Computed values

crystal & case & theory & remark & result \\
\hline
B3 AlAs & iron substituting for aluminum, neutral charge state, spin moment 5 μ$_B$, defect density 1×10²⁰ cm⁻³ & HSE06 (partly with r2SCAN force constants) + T-matrix and Boltzmann transport & the same calculation in r2SCAN missed its lab check; leaves out scattering by the defect's spin or reorientation & average phonon-defect relaxation rate 1/τ at 0.5 THz, force-constant change only 0.013 ns⁻¹; average phonon-defect relaxation rate 1/τ at 1 THz, force-constant change only 0.22 ns⁻¹; average phonon-defect relaxation rate 1/τ at 1.5 THz, force-constant change only 1.2 ns⁻¹; average phonon-defect relaxation rate 1/τ at 2 THz, force-constant change only 5.0 ns⁻¹; average phonon-defect relaxation rate 1/τ at 3 THz, force-constant change only 21 ns⁻¹; average phonon-defect relaxation rate 1/τ at 4 THz, force-constant change only 26 ns⁻¹ \\
4-formula-unit SrTiO$_3$ perovskite supercell with 1 Hf substituted for Ti & coherently strained (001) film, biaxial ε$_∥$ = +2%, P1 symmetry & DFT-PBEsol & not checked against measurements; for one orientation of the dopants & strain energy relative to the unstrained cell 43.8 meV per formula unit; mean in-plane stress σ$_∥$ (tension positive) 4.4 GPa \\